Computed values

crystal & system & functional & remark & result \\
\hline
a free-standing (112) film of 8 cation layers cut from tetragonal (P42/nmc) HfO2 & indexed on a 3.6 × 3.6 × 5.2 Å cell, with 2 × (O replaced by 2 F) on each face per 36 Å² cell & r²SCAN on r²SCAN+rVV10 geometries & not checked against measurements; it may have no barrier to the lower form; only metastable & surface energy σ (mean of both faces, relative to the crystal and free HF and H2O at 0 K) -0.70 J/m²; ΔE vs. bulk m-phase (P21/c) and free HF and H$_2$O at 0 K -50.1 meV per cation; reaction energy ΔE$_r$ of the pristine film with HF, releasing H$_2$O, per O replaced by 2 F (negative if favourable) -2.872 eV; absolute electrostatic potential energy difference between the vacuum regions on either side of the slab 0.03 eV \\
isolated slab with 8 metal-atom layers built from bulk ferroelectric Pca21 Hf$_{0.5}$Zr$_{0.5}$O$_2$ in the (110) orientation & c as the polar axis, Hf layers alternating with Zr layers, each surface carrying 1 adsorbed NH$_3$ per 37 Å² & r²SCAN on r²SCAN+rVV10 geometries & not checked against measurements & surface energy σ (mean of both faces, relative to the crystal and free NH3 at 0 K) 1.07 J/m²; energy with respect to the bulk monoclinic (P21/c) phase and isolated NH$_3$ at 0 K 364.0 meV per cation; energy of the parent bulk crystal relative to the bulk monoclinic (P21/c) phase 55.3 meV per cation; mean NH$_3$ uptake energy per molecule, relative to the adsorbate-free film (negative if downhill) -1.488 eV \\
unsupported 6-cation-layer ZrO$_2$ (001) slab cleaved from the monoclinic P21/c phase & both surfaces substituted, each with 1 × (3 O → 2 N) per 27 Å² & LDA on r²SCAN+rVV10 geometries & not checked against measurements & surface energy σ (mean of both faces, relative to the crystal and free NH3 and H2O at 0 K) 4.97 J/m²; ΔE vs. bulk m-phase (P21/c) and free NH$_3$ and H$_2$O at 0 K 1389.4 meV per cation; net energy cost per swap of 3 O in the bare film for 2 N, supplied by NH$_3$ with loss of H$_2$O (negative if downhill) 5.254 eV; absolute electrostatic potential energy difference between the vacuum regions on either side of the slab 0.00 eV \\